Zn4MnS5 (P3m1, #156), -0.8% equibiaxial strain in (11-20); DFT (PBE); mean electron mass: 2.37 m_e
Sc2TaNbO8 (P2), +2.25% shear strain between [010] and [100]; mBJ; mean electron mass: 2.07 m_e
PbCu2O2 (C2/c, #15), sheared by +1.12% between the [001] and [010] axes; DFT (PBEsol); mean electron mass: 0.39 m_e
SnSi2C3 (Imm2, #44); DFT (PBE); mean electron mass: 0.28 m_e
Cd3Be3S5Se (P3m1), +2% uniaxial strain along [0001], other dimensions held; GLLB-SC; mean electron mass: 0.28 m_e
NbTaAl2Ca4O12 (I4/mmm, #139); DFT (PBEsol) (remark: doubtful); mean electron mass: 0.40 m_e
TiHfSiGeO8 (Imm2, #44); DFT (PBE); mean electron mass: 0.58 m_e
In2SeS (R3m); DFT-LDA (remark: doubtful: the gap is so narrow that the bands may be inverted); mean electron mass: 0.06 m_e
Li2ScSbS4 (C2/m); DFT-LDA; mean electron mass: 0.85 m_e
LiScBi2O7 (C2); r2SCAN meta-GGA; mean electron mass: 0.51 m_e
SnZn2GeN4 (Pc, #7); DFT-LDA; mean electron mass: 0.13 m_e
Li4Br3Cl (Pm-3m); revPBE; mean electron mass: 0.38 m_e
SrMg2P2 (P-3m1); PBEsol+D3(BJ); mean electron mass: 0.38 m_e
InGaO3 (C2/m); DFT (PBEsol); mean electron mass: 0.18 m_e
MgPbO2 (P4mm, #99); rev-vdW-DF2; mean electron mass: 0.58 m_e
Bi2FeAlO6 (R-3), +2% biaxial strain in the (0001) plane; DFT (PBE) (remark: doubtful); mean electron mass: 3.57 m_e
B4P2AsSb (Pmm2, #25); DFT-LDA; mean electron mass: 0.30 m_e
La2LuAlO6 (C2/m), +0.8% uniaxial strain along [001]; DFT-LDA; mean electron mass: 1.09 m_e
perovskite mercury titanate (R-3c, #167), +1% uniaxial strain parallel to [1-100]; DFT (PBEsol); mean electron mass: 0.42 m_e
Al3Ga2InN6 (P3m1, #156), -3% uniaxial strain parallel to [0001]; DFT (PBEsol); mean electron mass: 0.26 m_e
β-trimagnesium diarsenide, -2% equibiaxial strain in (10-10); DFT (PBE); mean electron mass: 0.32 m_e
ordered GaSe0.875S0.125 (P3m1, #156), under 1.5 GPa pressure; PBE+D3(BJ); mean electron mass: 0.12 m_e
ZnSnS2 (P-6m2, #187); rVV10; mean electron mass: 0.70 m_e
AlGa2InO6 (Cm, #8), under 3 GPa pressure; PW91; mean electron mass: 0.24 m_e
PtZrS2Se2, two-dimensional crystal, in-plane εxx = εyy = +0.8%; r2SCAN meta-GGA (remark: doubtful: the k-points may have missed a band edge, or a crossing of bands); mean electron mass: 0.43 m_e
Y2Cl3 (C2/m); DFT (PBE) (remark: doubtful); mean electron mass: 1.50 m_e
HfTiSi2O8 (I-4m2); DFT (PBE) (remark: doubtful); mean electron mass: 3.51 m_e
VNbO5 (Cm, #8), sheared by +6.75% between the [010] and [100] axes; r2SCAN meta-GGA; mean electron mass: 1.53 m_e
BiNi2Y2Sb (R3m, #160); DFT (PBE) (remark: doubtful: the gap is so narrow that the bands may be inverted); mean electron mass: 0.75 m_e
GeSn2N4 (P2_1/m, #11); DFT-LDA; mean electron mass: 0.15 m_e
NbTaK2O6 (P4/mmm, #123); DFT-LDA (remark: doubtful); mean electron mass: 0.39 m_e
Sn2YKO6 (Amm2, #38); DFT (PBEsol); mean electron mass: 0.22 m_e